At the HSE06+MBD-FI (on r2SCAN+rVV10's structures) level, orthorhombic PdS2 in Pbca (scheme: MBD-FI, parts: layers) shows an exfoliation energy at the HSE06+MBD-FI level of 24.0 meV/Å². According to HSE06+MBD-FI (on r2SCAN+rVV10's structures), AlV2O6F·2H2O in C2/m (scheme: MBD-FI, parts: layers) has an exfoliation energy at the HSE06+MBD-FI level of 45.8 meV/Å². At the HSE06+MBD-FI (on r2SCAN+rVV10's structures) level, HgV2O6 (mercury vanadium oxide) in P-1 (scheme: MBD-FI, parts: layers) shows an exfoliation energy at the HSE06+MBD-FI level of 31.2 meV/Å². According to HSE06+MBD-FI (on r2SCAN+rVV10's structures), Na2H4TeO6 in C2/m (scheme: MBD-FI, parts: layers) (remark: unreliable with an alkali metal) has an exfoliation energy at the HSE06+MBD-FI level of 53.8 meV/Å². At the HSE06+MBD-FI (on r2SCAN+rVV10's structures) level, Bi2Cr5O18 (bismuth chromium oxide) in C2 (scheme: MBD-FI, parts: layers) shows an exfoliation energy at the HSE06+MBD-FI level of 13.0 meV/Å². According to HSE06+MBD-FI (on r2SCAN+rVV10's structures), NiGa2Se4 (nickel gallium selenide) in P-3m1 (scheme: MBD-FI, parts: layers) has an exfoliation energy at the HSE06+MBD-FI level of 11.8 meV/Å². At the HSE06+MBD-FI (on r2SCAN+rVV10's structures) level, Re3Mo2O2N8H5 in Cm (scheme: MBD-FI, parts: layers) shows an exfoliation energy at the HSE06+MBD-FI level of 113.1 meV/Å². At the HSE06+MBD-FI (on r2SCAN+D4's structures) level, Ge2Si5H2 in Cm (scheme: MBD-FI, parts: layers) shows an exfoliation energy at the HSE06+MBD-FI level of 4.7 meV/Å². According to HSE06+MBD-FI (on r2SCAN+rVV10's structures), AlO2H in Cmc2_1 (scheme: MBD-FI, parts: layers) has an exfoliation energy at the HSE06+MBD-FI level of 55.3 meV/Å². According to HSE06+MBD-FI (on r2SCAN+rVV10's structures), beta-GaS in P6_3/mmc (scheme: MBD-FI, parts: layers) has an exfoliation energy at the HSE06+MBD-FI level of 12.6 meV/Å². At the HSE06+MBD-FI (on r2SCAN+rVV10's structures) level, Si2O3S in C2/m (scheme: MBD-FI, parts: layers) shows an exfoliation energy at the HSE06+MBD-FI level of 5.5 meV/Å². At the HSE06+MBD-FI (on r2SCAN+rVV10's structures) level, Na2SnO6H6 in R-3 (scheme: MBD-FI, parts: layers) (remark: unreliable with an alkali metal) shows an exfoliation energy at the HSE06+MBD-FI level of 36.7 meV/Å².